Crystal & Symmetry & Functional & Remark & Bulk modulus K [GPa] & experiment \\
\hline
Ag$_4$Zn$_4$In$_3$Ga & P3m1, #156 & DFT-r2SCAN & - & 71 & - \\
Ge$_5$Si & P2$_1$, #4 & PET-OMAD-S (machine-learned potential) & - & 58 & - \\
Ti$_4$MnTe$_4$ & I4/m, #87 & MACE-MPA-0 (machine-learned potential) & - & 57 & - \\
Bi$_3$PS$_3$ & P2$_1$/m, #11 & PET-OMat-S (machine-learned potential) & - & 24 & - \\
IrSn$_4$ & P4/nbm, #125 & DFT-PBEsol & - & 83 & - \\
CsRbBr$_2$F$_2$ & I4mm, #107 & PET-MAD-S 1.6 (machine-learned potential) & - & 21 & - \\
Zr$_2$Al$_2$Si$_2$C$_5$ & R$\bar{3}$m, #166 & DFT-HSE06 & - & 204 & - \\
δ-yttrium dihydride & Fm$\bar{3}$m, #225 & DFT (LDA) & - & 92 & bulk modulus = 86.4 GPa \\
GaAl4PAs4 & Imm2 & PET-MAD-S 1.6 (machine-learned potential) & - & 69 & - \\
Sc4TiAs5 & I4/m & PET-OMat-S (machine-learned potential) & - & 90 & - \\
AuAg2SiSe4 & I-42m & DFT-PBEsol & - & 65 & - \\
Ti2Co2NiSi4 & P-3m1 & DFT-HSE06 & - & 178 & - \\
Mg$_6$MnGa$_2$ & P$\bar{6}$2m, #189 & SevenNet-0 (machine-learned potential) & not the ground state & 41 & - \\
CoPd$_2$ & I4/mmm, #139 & MEAM (force field) & - & 255 & - \\
PNF$_2$ & Cmc2$_1$, #36 & PET-MAD-S 1.6+D3(BJ) (machine-learned potential) & - & 19 & - \\
Pu2TaRh9 & P-3m1 & DFT-r2SCAN & - & 238 & - \\
Hf$_6$NO & R$\bar{3}$, #148 & SevenNet-l3i5 (machine-learned potential) & - & 146 & - \\
BeZn$_2$S$_3$ & Imm2, #44 & PET-OMAD-S+D3(BJ) (machine-learned potential) & - & 86 & - \\
RbKCdSi & Amm2 & DFT-PBEsol & - & 17 & - \\
germania & C2/m, #12 & DFT-PBEsol & - & 187 & GeO2 (amorphous): bulk modulus = 23 GPa \\
La$_8$Al$_2$Ge & C2/m, #12 & DFT-PBEsol & - & 42 & - \\
CsCl-type H$_4$NCl & P$\bar{4}$3m, #215 & DFT-HSE06 & - & 24 & H4NCl (solid, Pm-3m): bulk modulus = 17.8 GPa (293 K, cubic, from single-crystal elastic constants) \\
Ta$_5$Te$_4$ & I4/m, #87 & DFT-r2SCAN & doubtful: it relaxed to a cell whose proportions differ from the given one's by over 8% & 60 & - \\
Rh$_3$In$_3$Ga & R$\bar{3}$m, #166 & DFT-PBEsol & - & 150 & - \\
MnGa$_3$ & P4$_2$/mnm, #136 & MACE-MPA-0 (machine-learned potential) & - & 85 & - \\
HfNb2Ga2 & P4/mbm & PET-OMAD-S (machine-learned potential) & - & 141 & - \\
K$_2$CdSiTe$_4$ & I$\bar{4}$2m, #121 & PET-OMAD-S (machine-learned potential) & - & 19 & - \\
La$_3$YCu$_4$S$_4$Te$_4$ & P1, #1 & PET-MAD-S 1.6+D3(BJ) (machine-learned potential) & - & 69 & - \\
Fe3Pt2Pd & P4/mmm & PET-OMat-S (machine-learned potential) & - & 121 & - \\
SnGe$_4$Si & Cm, #8 & DFT-PBEsol & - & 64 & - \\
Rh$_2$CoAl$_3$ & P4/mmm, #123 & MACE-MPA-0 (machine-learned potential) & - & 201 & - \\
Lu$_4$PdAuCu$_2$ & Pm, #6 & PET-OMat-S (machine-learned potential) & - & 86 & - \\